Calculated properties

At the DFT-LDA level, tetragonal CoPd4Zn in P4/mmm (at 12 GPa) shows a density of states within about 0.2 eV of the Fermi level of 0.717 states/eV per atom, a spin polarisation near the Fermi level of -48.91 %, a largest spin moment on one atom of 1.944 μB, a magnetocrystalline anisotropy (positive for an easy axis) of -0.058 meV/atom, a magnetocrystalline anisotropy per volume (positive for an easy axis) of -0.733 MJ/m³ and an orbital moment of the most magnetic element of 0.069 μB.
At the r²SCAN+rVV10 level, rhombohedral C5MoSi3W in R3m (-4.5% biaxial strain in the (0001) plane) shows a density of states within about 0.2 eV of the Fermi level of 0.409 states/eV per atom.
At the r2SCAN meta-GGA level, B2 lanthanum monobismuthide shows a density of states within about 0.2 eV of the Fermi level of 0.630 states/eV per atom and a mean Fermi velocity of 3.544 10⁵ m/s.
According to HSE06 hybrid DFT, tetragonal CoSn4 in P4/nbm (-0.5% biaxial strain in the (001) plane) (remark: doubtful) has a density of states within about 0.2 eV of the Fermi level of 0.233 states/eV per atom.
At the PBEsol+SOC level, CoPtNi6 in P-6m2 shows a density of states within about 0.2 eV of the Fermi level of 1.662 states/eV per atom, a largest spin moment on one atom of 1.861 μB and a largest orbital moment on one atom, in size of 0.091 μB.
At the r2SCAN meta-GGA level, HfRuNiSi2 in Cccm shows a density of states within about 0.2 eV of the Fermi level of 0.393 states/eV per atom.
According to DFT-LDA, tetragonal CaCoGe2Ni in P4_2/mmc has a density of states within about 0.2 eV of the Fermi level of 0.821 states/eV per atom, a spin polarisation near the Fermi level of -1.79 % and a largest spin moment on one atom of 0.151 μB.
At the r2SCAN meta-GGA level, orthorhombic AuIn in Pnma (+3.6% uniaxial strain along [100], other dimensions held) shows a density of states within about 0.2 eV of the Fermi level of 0.309 states/eV per atom and a uniaxial stress, positive in tension of 3.130 GPa.
According to r2SCAN meta-GGA, tetragonal P2ScZr in P4/mmm has a density of states within about 0.2 eV of the Fermi level of 0.328 states/eV per atom and a mean Fermi velocity of 7.308 10⁵ m/s.
At the DFT (PBEsol) level, trigonal AgIn2NiPd2 in P3m1 (+2% biaxial strain in the (11-20) plane, other dimensions held) shows a density of states within about 0.2 eV of the Fermi level of 0.463 states/eV per atom, an energy relative to the unstrained cell of 11.96 meV/atom and a mean in-plane stress, positive in tension of 5.648 GPa.
At the HSE12s level, FeIrPtGa in F-43m (on the lattice of FeIrNiGa) shows a density of states within about 0.2 eV of the Fermi level of 0.622 states/eV per atom, a spin polarisation near the Fermi level of -55.47 % and a largest spin moment on one atom of 3.778 μB.
According to SCAN+rVV10, tetragonal Mn4Nb5Rh in P4/mmm has a density of states within about 0.2 eV of the Fermi level of 0.651 states/eV per atom.
According to revTPSS, tetragonal Al6CuPt in P4/mmm has a density of states within about 0.2 eV of the Fermi level of 0.360 states/eV per atom.
According to r2SCAN meta-GGA, tetragonal Ga4InIrLa in P4/mmm has a density of states within about 0.2 eV of the Fermi level of 0.297 states/eV per atom.
At the r2SCAN meta-GGA level, trigonal BaCu2Si2Y in P-3m1 (on the lattice of BaYCu2Ge2) shows a density of states within about 0.2 eV of the Fermi level of 0.439 states/eV per atom.
At the r2SCAN meta-GGA level, tetragonal Ba2Fe2H2OSe2 in I4/mmm shows a density of states within about 0.2 eV of the Fermi level of 0.236 states/eV per atom, a spin polarisation near the Fermi level of -99.91 %, a shear modulus (Hill average) of 33.49 GPa, a Young's modulus (Hill average) of 84.68 GPa, an elastic constant C11 of 116.4 GPa and an elastic constant C12 of 59.74 GPa.
According to r2SCAN meta-GGA, trigonal Ag3CuPt4 in P3m1 has a density of states within about 0.2 eV of the Fermi level of 0.836 states/eV per atom.
At the DFT-LDA level, hexagonal Ni3Sb in P6_3/mmc shows a density of states within about 0.2 eV of the Fermi level of 0.783 states/eV per atom.
At the optB86b-vdW level, tetragonal Ag4Ba2CuGe3 in P-4m2 (+1.5% biaxial strain in the (001) plane) (remark: doubtful) shows a density of states within about 0.2 eV of the Fermi level of 0.429 states/eV per atom.
At the DFT (PBEsol) level, Pt7Co in Fm-3m (on the lattice of Ru7Co) shows a density of states within about 0.2 eV of the Fermi level of 1.269 states/eV per atom, a spin polarisation near the Fermi level of -22.73 % and a largest spin moment on one atom of 1.935 μB.
At the WC level, monoclinic HfLu3N4Sc in Cm (+1.5% shear strain between [010] and [100]) shows a density of states within about 0.2 eV of the Fermi level of 0.300 states/eV per atom.
At the r2SCAN meta-GGA level, tetragonal europium disilicide (EuSi2) in I4_1/amd shows a density of states within about 0.2 eV of the Fermi level of 0.482 states/eV per atom, a spin polarisation near the Fermi level of 51.57 % and a largest spin moment on one atom of 6.721 μB.
At the HSE06 hybrid DFT level, orthorhombic Ag2Pt6Zn in Fmmm (+2.4% biaxial strain in the (001) plane) shows a density of states within about 0.2 eV of the Fermi level of 0.565 states/eV per atom, an energy relative to the unstrained cell of 12.95 meV/atom and a mean in-plane stress, positive in tension of 5.008 GPa.
According to vdW-DF3-opt2, MnP-type ruthenium monophosphide has a density of states within about 0.2 eV of the Fermi level of 0.559 states/eV per atom.